Simulation summary

Task: estimate the PBEsol result for a Ga5P2As2Sb(100) slab in I-4m2 (4.0 Å slab).
Answer: surface energy γ 0.57 J m⁻²

Task: estimate the PBEsol result for a (11-20) slab of zinc aluminum carbide ZnAl3C3 in R3m (5.1 Å slab).
Answer: surface energy γ 1.84 J m⁻²

Q: What does rigid-ion Morse (force field) give for a (010) slab of magnesium zinc oxide MgZn3O4 in Amm2 (11.9 Å slab)?
A: The surface energy γ is 2.84 J m⁻².

Task: estimate the SevenNet-0 (machine-learned potential) result for a NbZrCN(11-20) slab in R3m (6.4 Å slab).
Answer: surface energy γ 2.13 J m⁻²